Calculated properties

| Crystal | Symmetry | Case | Theory | Remark | Result |
|---|---|---|---|---|---|
| Mo3Mn | No. 223 | - | r2SCAN meta-GGA | - | net magnetization 0.00 Bohr magnetons per atom |
| CoAlO3 | C2/m | - | r2SCAN+U | - | compression modulus 206 GPa |
| GaNbTe3 | No. 36 | - | r2SCAN+rVV10 | the magnetic order is undecided | net magnetization 0.10 Bohr magnetons per atom |
| TiTaO4 | P-1 | - | r2SCAN+U | - | volume 11.4 Å3/atom |
| MoMn3AlAs4 | No. 31 | - | r2SCAN+rVV10 | - | volume 17.5 Å3/atom |
| U7N12 | R-3 | - | r2SCAN meta-GGA | - | formation energy from the elements -1.68 eV/atom |
| MnNb2MoN2 | P4mm | - | r2SCAN meta-GGA | - | volume 11.8 Å3/atom |
| ZnNbF6 | P63/mmc | - | r2SCAN meta-GGA | - | net magnetization 0.00 Bohr magnetons per atom |
| K8Os3Nb5O24 | No. 221 | - | r2SCAN, by a search for non-collinear orders | - | net magnetic moment (non-collinear calculation) 0.00 μB per formula unit |
| La2Cr2B3 | No. 12 | - | r2SCAN meta-GGA | - | calculated band gap Eg 0.00 eV |
| CoMnO2 | No. 33 | transition: either | HSE06 fit to orders | - | Curie–Weiss temperature ΘCW from a spin-model fit to HSE06 energies of magnetic orders -730 K |
| Ta2NbO8 | No. 12 | - | r2SCANh | - | formation energy from the elements -2.86 eV/atom |
| Ag5Au3Si2 | No. 8 | - | r2SCAN meta-GGA | - | net magnetization 0.00 Bohr magnetons per atom |
| Ba8Ta9O27 | No. 123 | - | r2SCAN meta-GGA | - | shear modulus μ 106 GPa; E-modulus 271 GPa |
| TiMo2Si | No. 131 | (100) surface | r2SCAN meta-GGA | - | γ_surf 2.72 J m-2 |
| Y2CdTi2S7 | No. 12 | - | DFT (PBEsol) | - | density ρ 4.43 g/cc; energy relative to competing phases 121 meV/atom; DOS at the Fermi level 0.36 per eV per atom |
| KBaRuH6 | No. 119 | - | r2SCAN meta-GGA | - | volume 14.7 Å3/atom |
| Ta19Ir18Cu3 | No. 123 | - | r2SCAN meta-GGA | - | formation energy from the elements -0.57 eV/atom |
| double perovskite Sr2TmRuO6 | - | - | r2SCAN meta-GGA | 4f moments left out | net magnetization 0.00 Bohr magnetons per atom |
| NiTi2V2N3 | No. 194 | - | r2SCAN meta-GGA | - | highest magnetic moment on any atom 0.55 μ_B; μ0M 0.00 T; magnitude of the spin polarisation P at the Fermi energy 0.00 %; energy of the lowest non-ferromagnetic order relative to the ferromagnetic state -4 meV per magnetic atom |
| LaHfSbO5 | P42mc | no spin | r2SCAN+rVV10 | - | calculated min. direct gap 1.91 eV |
| BiRuTaO7 | No. 62 | - | r2SCAN+rVV10 | - | density ρ 8.22 g/cc; energy relative to competing phases 40 meV/atom; cohesion energy 5.58 eV/atom |
| Mn2Co5Sn | No. 65 | - | r2SCAN meta-GGA | - | volume 12.5 Å3/atom |
| Ca2MgCdAs2Cl2 | P3m1 | - | r2SCAN meta-GGA | - | volume 26.1 Å3/atom |
| Ag2MnCO2F6 | No. 2 | - | r2SCAN meta-GGA | - | density ρ 3.86 g/cc; energy relative to competing phases 24 meV/atom; cohesion energy 4.14 eV/atom |
| HoMn2FeB2 | No. 191 | - | r2SCAN meta-GGA | 4f moments left out | highest magnetic moment on any atom 2.33 μ_B; μ0M 1.04 T; magnitude of the spin polarisation P at the Fermi energy 50 %; energy of the lowest non-ferromagnetic order relative to the ferromagnetic state 6 meV per magnetic atom |
| Ge2ReO6 | No. 162 | - | r2SCAN meta-GGA | - | highest magnetic moment on any atom 1.49 μ_B; μ0M 0.00 T; energy of the lowest non-ferromagnetic order relative to the ferromagnetic state -33 meV per magnetic atom |
| Ca3TbAlTi3O12 | Pc | - | r2SCAN, harmonic | - | min ω_opt(Γ) (r2SCAN, < 0 if imaginary) 88 cm-1; largest vibrational wavenumber at the Brillouin-zone centre (r2SCAN, LO shift omitted) 808 cm-1; lowest r2SCAN vibrational frequency among modes that double the unit cell (negative for an imaginary mode) 71 cm-1; largest imaginary phonon frequency (r2SCAN, given as negative, 0 if none) 0 cm-1; highest phonon frequency calculated with r2SCAN 812 cm-1; average phonon frequency ⟨ω⟩ calculated with r2SCAN 363 cm-1 |
| TiTa2O7 | No. 2 | - | r2SCAN+rVV10 | - | density ρ 7.57 g/cc; energy relative to competing phases 30 meV/atom; cohesion energy 7.33 eV/atom |
| AgRuO(PO4) | P212121 | - | r2SCAN+rVV10 | - | net magnetization 0.00 Bohr magnetons per atom |
| BeF2 | Pbcm | - | rev-vdW-DF2 | - | calculated min. direct gap 8.50 eV |
| Mg5Ni2O8 | P-3m1 | - | r2SCAN meta-GGA | - | shear modulus μ 67 GPa; E-modulus 165 GPa |